Computed values

According to r2SCAN+rVV10, the band of the symmetric C-H stretch of CH3 bonded to Al (3 modes per cell) at the reacting site after the step O-SiMe3* + [AlMe2(OiPr)]2 → O-Al2Me3(OiPr)2* + SiMe4 (earlier: SiMe3(NMe2) binds at O-H and loses NMe2 as HNMe2) on α-cristobalite SiO2(101) with 4.9 single silanols per nm² (1.6 nm² cell) (remark: such values missed their lab check in r2SCAN+rVV10; the product may have lower forms) has an intensity-weighted harmonic frequency ΣI_iω_i/ΣI_i of 2985 cm-1, a fundamental frequency in the Morse oscillator model of 2856 cm-1 and a harmonic vibrational frequency upon H-to-D isotopic substitution of 2144 cm-1.
According to optB86b-vdW, a bilayer of α-In2Se3-type Al2Te3 (fourfold side down) on α-In2Se3-type Al2Te3 (fourfold side up) sliding from AcBbA BaAcB to AcBbA CbBaC stacking (sites lettered from the bottom, anions in capitals) (remark: not checked against measurements; sensitive to the choice of valence shells) has an interlayer binding energy (in AcBbA CbBaC stacking) of 18.81 meV/Å² and a peak interlayer shear stress (out of AcBbA CbBaC stacking) of 323 MPa.
According to rev-vdW-DF2//r2SCAN+rVV10, the reaction N-H* + N-Hf(NH2)3* → (N)2Hf(NH2)2* + NH3 (condensation; following N-H* + HfCl4 → N-HfCl3* + HCl and then N-HfCl3* + NH3 → N-HfCl2(NH2)* + HCl and then N-HfCl2(NH2)* + NH3 → N-HfCl(NH2)2* + HCl and then N-HfCl(NH2)2* + NH3 → N-Hf(NH2)3* + HCl; the grafted Hf is bonded to one NH and one NH2 of the surface) on AlN(10-10), with one NH2 on each top Al and one H on each top N (0.93 nm² cell) (remark: not checked against measurements; the path ends above the lowest product, and the step's own rise may be far lower) has an overall kinetic barrier for reaction and desorption (largest cumulative climb between any state and a later one) of 1.36 eV.
At the RPBE on r2SCAN geometries level, dissolved Bi in TaSi2 (P6222) (rich limits set by the pure elements or spontaneous vacancies, ignoring other compounds) (remark: the same calculation in r2SCAN missed its lab check) shows an equilibrium activation energy Q for diffusion via Si vacancies in the Ta-rich limit, measured from its lowest-energy site of 1.61 eV and an equilibrium E<sub>a</sub> for Si-vacancy-assisted diffusion from the ground-state site, Si-rich of 2.28 eV.